- MnTa2Se6 (space group C2/m, no. 12): r²SCAN+rVV10 field gradient Vzz (Mn) 2.38 ×10²¹ V/m², field gradient's asymmetry (Mn) 0.07, quadrupole coupling size (Mn) 19.0 MHz, highest NQR line (Mn) 5.69 MHz, field gradient Vzz (Ta) -11.9 ×10²¹ V/m², field gradient's asymmetry (Ta) 0.95
- Fr2K4Zn2O5 (space group C2/m, no. 12): r2SCAN field gradient Vzz (Fr) -25.8 ×10²¹ V/m², field gradient's asymmetry (Fr) 0.41, field gradient Vzz (Zn) 20.3 ×10²¹ V/m², field gradient's asymmetry (Zn) 0.28, quadrupole coupling size (Zn) 60.0 MHz, highest NQR line (Zn) 17.7 MHz
- RbAgGeF6 (space group P312): r2SCAN field gradient Vzz (Ge) 0.24 ×10²¹ V/m², field gradient's asymmetry (Ge) 0.00, quadrupole coupling size (Ge) 1.13 MHz, highest NQR line (Ge) 0.188 MHz, field gradient Vzz (F) 12.8 ×10²¹ V/m², field gradient's asymmetry (F) 0.27
- La8CoGa3 (space group P6_3mc, no. 186): r2SCAN field gradient Vzz (Co) 0.79 ×10²¹ V/m², field gradient's asymmetry (Co) 0.00, quadrupole coupling size (Co) 7.98 MHz, highest NQR line (Co) 1.71 MHz, field gradient Vzz (Ga) -1.84 ×10²¹ V/m², field gradient's asymmetry (Ga) 0.51
- CaNiSi2O6 (space group C2/c, no. 15): r²SCAN+U field gradient Vzz (Ca) 4.05 ×10²¹ V/m², field gradient's asymmetry (Ca) 0.73, quadrupole coupling size (Ca) 3.99 MHz, highest NQR line (Ca) 0.807 MHz, field gradient Vzz (Ni) -0.87 ×10²¹ V/m², field gradient's asymmetry (Ni) 0.11
- RaCe2EuO6 (space group Pmc2_1, no. 26): r2SCAN field gradient Vzz (Ra) -18.9 ×10²¹ V/m², field gradient's asymmetry (Ra) 0.94
- AgPdO2 (space group Pmmm): r2SCAN field gradient Vzz (Ag) 12.0 ×10²¹ V/m², field gradient's asymmetry (Ag) 0.47, field gradient Vzz (O) 1.32 ×10²¹ V/m², field gradient's asymmetry (O) 0.16, quadrupole coupling size (O) 0.818 MHz, highest NQR line (O) 0.244 MHz
- Bi2MnIrO8 (space group Cmmm, no. 65): r²SCAN+U field gradient Vzz (Bi) 15.0 ×10²¹ V/m², field gradient's asymmetry (Bi) 0.93, quadrupole coupling size (Bi) 153 MHz, highest NQR line (Bi) 23.6 MHz, field gradient Vzz (Mn) 1.20 ×10²¹ V/m², field gradient's asymmetry (Mn) 0.30
- Ti2Ir2PdCuAl2 (space group P-4m2, no. 115): r2SCAN field gradient Vzz (Al) 0.37 ×10²¹ V/m², field gradient's asymmetry (Al) 0.68, quadrupole coupling size (Al) 1.32 MHz, highest NQR line (Al) 0.370 MHz
- CaAg2 (space group P6/mmm, no. 191): r2SCAN field gradient Vzz (Ca) -0.22 ×10²¹ V/m², field gradient's asymmetry (Ca) 0.00, quadrupole coupling size (Ca) 0.221 MHz, highest NQR line (Ca) 0.047 MHz, field gradient Vzz (Ag) 7.31 ×10²¹ V/m², field gradient's asymmetry (Ag) 0.00
- Zn2NiF6 (space group C2/m, no. 12): r²SCAN+U field gradient Vzz (Zn) -4.91 ×10²¹ V/m², field gradient's asymmetry (Zn) 0.94, quadrupole coupling size (Zn) 14.5 MHz, highest NQR line (Zn) 3.87 MHz, field gradient Vzz (Ni) -8.36 ×10²¹ V/m², field gradient's asymmetry (Ni) 0.05
- BaSb2O4 (space group C2/m): r²SCAN+rVV10 field gradient Vzz (Ba) -5.44 ×10²¹ V/m², field gradient's asymmetry (Ba) 0.80, quadrupole coupling size (Ba) 31.0 MHz, highest NQR line (Ba) 17.1 MHz
- BaInGe (space group P6_3/mmc, no. 194): r2SCAN field gradient Vzz (In) 1.85 ×10²¹ V/m², field gradient's asymmetry (In) 0.00, quadrupole coupling size (In) 34.5 MHz, highest NQR line (In) 5.76 MHz, field gradient Vzz (Ge) -2.48 ×10²¹ V/m², field gradient's asymmetry (Ge) 0.00
- Ba2Pd4In3Sn (space group P-4m2): r2SCAN field gradient Vzz (Ba) 0.62 ×10²¹ V/m², field gradient's asymmetry (Ba) 0.23, quadrupole coupling size (Ba) 3.56 MHz, highest NQR line (Ba) 1.80 MHz, field gradient Vzz (Sn) -6.66 ×10²¹ V/m², field gradient's asymmetry (Sn) 0.00
- K3NaCr2O8 (space group C2/c, no. 15): r2SCAN field gradient Vzz (Na) -0.56 ×10²¹ V/m², field gradient's asymmetry (Na) 0.22, quadrupole coupling size (Na) 1.41 MHz, highest NQR line (Na) 0.712 MHz, field gradient Vzz (Cr) -1.56 ×10²¹ V/m², field gradient's asymmetry (Cr) 0.69
- Pb2O(CO3) (space group P212121): r2SCAN field gradient Vzz (C) 2.93 ×10²¹ V/m², field gradient's asymmetry (C) 0.13